We ran RPBE on rescaled r2SCAN geometries on a freestanding 0.43-nm-diameter nanowire oriented along the [100] direction of Ir (Fm-3m) (4 atoms per repeat) (remark: this method missed its lab check on elements' work functions) and found that its work function is 4.73 eV.

When a freestanding ZrO2 membrane with (110) faces and 5 cation layers, derived from the cubic Fm-3m polymorph (bare, held to its symmetry) is calculated with one-shot HSE06 on r2SCAN+rVV10 orbitals and geometries (remark: not checked against measurements; keeps its phase only while its symmetry is held), the surface energy (mean of both faces) is 1.52 J/m² and the energy relative to the bulk monoclinic (P21/c) phase is 868.0 meV per cation.

When a Hf atom (bonded to 4 N, and to 2 Al of the surface) of intact adsorbed Hf(NMe2)4 on bare (111)-oriented aluminum surface (coverage 0.91 per nm²) is calculated with r2SCAN on r2SCAN+rVV10 geometries, the Bader charge of Hf (ground state) is 2.16 e, the Bader charge of Hf (with the core hole, counting its charge) is 1.75 e and the adsorbate's gain of Bader electrons with the core hole (which overstates the charge transfer) is 1.15.

We ran hybrid DFT (HSE06) on ScIr3B4 (P63/m) (r2SCAN structure) and found that its mean Fermi velocity is 5.26 ×10⁵ m/s.

When the gas-phase dissociative electron attachment e⁻ + GeH3(iBu) → GeH2(iBu)⁻ + H is calculated with r2SCAN-D4//ωB97X-D3(BJ) (remark: not checked against measurements), the thermochemical threshold energy at 0 K is 2.01 eV.

We ran r2SCAN-D4//ωB97X-D3(BJ) on the gas-phase ion-pair formation e⁻ + TaF5(AsH3) → TaF5⁻ + AsH3⁺ + e⁻ (remark: not checked against measurements) and found that its thermochemical threshold energy at 0 K is 9.10 eV.

We ran transition-state theory on rev-vdW-DF2//r2SCAN+rVV10 on bis(ethylbenzene)molybdenum adsorbed on a full inhibitor layer of aniline (bound by aniline → C6H6N* + ½ H2; 4.5 per nm²) on clean TiN(100) (1.78 nm² cell) (remark: not checked against measurements; a structure isn't fully relaxed; with estimated vibrations) and found that its log10 of the rate constant of molecular desorption in s⁻¹ (150 °C) is 12.2.

When an O atom (bonded to 2 In and 1 Zn; 3.33 Å from the defect) at an O vacancy (charge 0; the missing O was bonded to 2 In and 3 Zn; nearest metals Zn at 2.0 Å, In at 2.0 Å, Zn at 2.1 Å, In at 2.2 Å and Zn at 2.5 Å) in amorphous indium zinc oxide with an atomic In:Zn ratio of 1:2 is calculated with LAK on r2SCAN geometries (remark: such values missed their lab check; a learned potential made the glass; it may ionize in a larger cell), the quadrupole coupling C_Q of ¹⁷O is 2.65 MHz.

When the gas-phase dissociative ionization e⁻ + GaMe(hfac) → GaMe⁺ + hfac + 2 e⁻ (hfac: hexafluoroacetylacetonato) is calculated with B2GP-PLYP-D3(BJ)//ωB97X-D3(BJ) (remark: not checked against measurements), the thermochemical threshold energy at 0 K is 11.28 eV.

When one CO molecule on free-standing monolayer h-BN with a ten-atom hole (two fused rings) whose 8 rim atoms each carry one H (the relaxed defect's two sides differ, and one is called the upper) is calculated with RPBE-D3(0) on r2SCAN+rVV10 geometries (remark: r2SCAN+rVV10 missed its lab check on the few such cases measured), the adsorption energy (in its physisorption well on the upper side, negative if bound) is -0.148 eV.

We ran DFT (r2SCAN) on the polar Pca2₁ phase of HfO2 with 3.12 cat.% Sr and compensating vacancies on 1.56% of O sites ((111) film at +2% biaxial strain, one quasi-random Hf31SrO63 cell, uniform polarization reversal with oxygen crossing the cation planes, through Pbcm) (remark: the same calculation in r2SCAN+rVV10 missed its lab check; real films switch at far lower fields) and found that its intrinsic coercive field from the path's steepest slope (forward) is 19.9 MV/cm and its intrinsic coercive field from the path's steepest slope (backward) is 18.3 MV/cm.

We ran DFT (r2SCAN) on wurtzite-type GaN with magnesium substituted on 16.7% and silicon on 16.7% of the cation sites ((0001) film at -2% biaxial strain, one quasi-random Ga32Mg8Si8N48 cell, single domain) (remark: not checked against measurements) and found that its piezoelectric constant e33 is 0.57 C/m², its piezoelectric constant e31 is -0.61 C/m², its piezoelectric constant e15 is -0.41 C/m² and its piezoelectric constant e31,f of a clamped film is -0.75 C/m².